Calculated properties

According to r²SCAN+rVV10, TaB2(10-11)/Y2SiO5(20-1) (remark: this method failed a lab check: work of separation) has a W_sep of 0.92 J/m2. According to r²SCAN+rVV10, P6/mmm TaB2(0001) on 6H SiC(0001)B (remark: this method failed a lab check: work of separation) has a W_sep of 5.32 J/m2. At the r²SCAN+rVV10 level, hexagonal La(0001)/PtAl(100) shows a W_sep of 2.79 J/m2, a minimum interfacial distance of 2.92 angstrom and a work function difference (La minus PtAl) of -1.16 eV. According to r²SCAN+rVV10, Pc Ag2ZnSiS4(010) on I4/mmm Bi2O2Te(101) has a W_sep of 0.53 J/m2, a minimum interfacial distance of 2.52 angstrom and a dipole-induced potential shift at the interface of 1.52 eV. According to r²SCAN+rVV10, YB2(10-11)/Pr(0001) has a W_sep of 2.15 J/m2, a minimum interfacial distance of 2.69 angstrom and a work function difference (YB2 minus Pr) of -0.10 eV. At the r²SCAN+rVV10 level, Ca2AsI(10-14)/RbAu(110) shows a W_sep of 0.46 J/m2, a minimum interfacial distance of 2.95 angstrom and a dipole-induced potential shift at the interface of 0.79 eV. According to r²SCAN+rVV10, F-43m BeTe(100) on F-43m GaSb(110) has a W_sep of 0.57 J/m2, a minimum interfacial distance of 2.30 angstrom and a dipole-induced potential shift at the interface of 0.74 eV. At the r²SCAN+rVV10 level, MgAg(110)/BaB2O4(11-20) (remark: this method failed a lab check: work of separation) shows a W_sep of 0.70 J/m2. According to r²SCAN+rVV10, NdGa2(10-12)/TiGa3(001) has a W_sep of 2.18 J/m2, a minimum interfacial distance of 2.47 angstrom and a work function difference (NdGa2 minus TiGa3) of 0.01 eV. At the r²SCAN+rVV10 level, Cr(110) in contact with Nb2O5(110) (remark: this method failed a lab check: a work of adhesion's change between two substrates) shows a W_sep of 2.20 J/m2, a W_adh (upper limit 2 × metal surface energy) of 2.20 J/m2 and a wetting angle of 107 degrees. According to r²SCAN+rVV10, SrTiN2(001)/InGaP2(100) [zincblende (110)] has a W_sep of 0.89 J/m2, a minimum interfacial distance of 2.24 angstrom and a dipole-induced potential shift at the interface of -2.25 eV. At the r²SCAN+rVV10 level, Fe(110) on Co-ended CoSi(111) (FeSi structure) shows a W_sep of 3.60 J/m2, a W_adh (upper limit 2 × metal surface energy) of 3.60 J/m2, a wetting angle of 74 degrees and an equilibrium interfacial distance d0 of 0.98 angstrom. At the r²SCAN+rVV10 level, Ge(100)/CsH(100) shows a W_sep of 0.97 J/m2, a minimum interfacial distance of 1.58 angstrom and a dipole-induced potential shift at the interface of 2.82 eV. According to r²SCAN+rVV10, GaSe(0001) (P6_3/mmc)/MgAl2C2(0001) has a W_sep of 0.32 J/m2, a minimum interfacial distance of 3.21 angstrom and a dipole-induced potential shift at the interface of 0.16 eV. At the r²SCAN+rVV10 level, YPd3(100)/PrBr3(10-11) (remark: this method failed a lab check: work of separation) shows a W_sep of 0.80 J/m2. According to r²SCAN+rVV10, VN(100)/InGaO3(11-20) (remark: this method failed a lab check: work of separation) has a W_sep of 1.63 J/m2.